Simulation summary

Compound  Symmetry  Case  Theory  Remark  Ionisation energy [eV]
Ge4SSe3  P21/m  sheet, 1 layer  DFT (LDA)  -  4.99
AgLiSO4  I-4  (100) face, 5.1 Å thick film  DFT-r2SCAN  -  6.82
Sn3O4  P21/c  isolated sheet, 2 ML  HSEsol  -  5.57
BaHfSe3  Cmcm  (010) surface, 10.7 Å film  DFT-HSE06  -  4.94
MgC2  P42/mnm  (110) face, 13.9 Å thick film  DFT-HSE06  -  7.25
SnNaBr3  Cmc21  isolated sheet, layer number N = 1  DFT (LDA)  -  6.67
Ba2YTaO6  I4/m  (100) surface, 11.8 Å film  r²SCAN+D3(BJ)-ATM  -  5.79
CoCs3H6  Fm-3m  (110) face, 9.3 Å thick film  DFT-r2SCAN  -  2.51
NbO2  P21/c  (001) face, 10.1 Å thick film  DFT-HSE06  doubtful: this k-mesh is coarse for a metal  5.22
CdCaCs2I6  -  (10-10) surface slab, around 7 angstroms thick, outermost iodine swapped out for bromine  HISS  -  6.37
InGaNAs  Cm  (010) surface, 5.5 Å film  DFT-HSE06  -  5.14
CdZnO2  Pna21  (010) surface, 13.7 Å film  DFT (LDA)  -  6.09
ScAl5N6  P31m  (10-10) surface, 14.3 Å film  DFT-r2SCAN  -  6.08
Cs2TeCl4I2  I4/mmm  (101) face, 6.3 Å thick film  HISS+SOC  -  6.39
ordered In0.5Ga0.5F3  R-3  (11-20) face, 12.9 Å thick film  DFT-r2SCAN  -  10.12
KGeF3  P21/m  (010) face, 11.2 Å thick film  DFT-PBEsol  -  5.86
BiSbSe2Te  P21/m  sheet, 1 layer  HSE06+D3  -  6.02
ordered Sc0.5In0.5N  P3m1  (11-20) face, 5.3 Å thick film  DFT-PBEsol  -  4.49
GaNa5Ge2  P21/m  (001) face, 8.1 Å thick film  DFT-HSE06  -  2.78
RbSnCl3  Amm2  (010) surface, 11.4 Å film  DFT-PBEsol  doubtful: the cells may differ in a second way, such as a distortion that only some of them made, so their differences needn't come from the stated change  5.53
Zr2N2Te  P63/mmc  (11-20) face, 7.3 Å thick film  r²SCAN+SOC  -  5.28
HgGeSe  P21/m  (100) face, 15.7 Å thick film  DFT-r2SCAN  doubtful: this method may have relaxed the cell to another structure than the given one  4.41
MgBaS2  -  (001) surface slab, approximately 9 Å thick, indexed in the unit cell of the ordered structure  DFT-r2SCAN  -  4.50
LaCsTe2  R-3m  (11-20) face, 9.4 Å thick film  HSEsol  -  4.74